Simulation summary

DFT-r2SCAN gives Fe2Co [Fd-3m] (fixed Fe2Pd cell) a density of states within about 0.2 eV of the Fermi level of 0.576 states/eV per atom, a spin polarisation near the Fermi level of -54.98 % and a largest spin moment on one atom of 2.844 μB. r2SCAN+rVV10 predicts that BaIrSiO6 [P312] (+2% uniaxial strain along [11-20]) has a density of states within about 0.2 eV of the Fermi level of 0.207 states/eV per atom, a spin polarisation near the Fermi level of 61.74 %, a largest spin moment on one atom of 1.246 μB, an energy relative to the unstrained cell of 2.672 meV/atom and a uniaxial stress, positive in tension of 3.137 GPa. r2SCAN+SOC gives Ti3VCN [Imm2] a density of states within about 0.2 eV of the Fermi level of 0.494 states/eV per atom. r2SCAN-L gives ordered Cs0.5Rb0.5ZnBi [P4mm] a density of states within about 0.2 eV of the Fermi level of 0.152 states/eV per atom. DFT-r2SCAN gives BaCrF6 [R-3m] (at 12 gigapascals) (remark: doubtful: the run may have ended in a false, metastable or unconverged electronic or spin state) a density of states within about 0.2 eV of the Fermi level of 0.605 states/eV per atom. WC predicts that MoTiSi3C5 [P3m1] has a density of states within about 0.2 eV of the Fermi level of 0.325 states/eV per atom. mTASK gives LaAl2Ge2 [P-3m1] a density of states within about 0.2 eV of the Fermi level of 0.301 states/eV per atom. DFT-PBEsol gives NbNiCuAl [P63mc] (fixed ZrNiCuAl cell) a density of states within about 0.2 eV of the Fermi level of 0.591 states/eV per atom.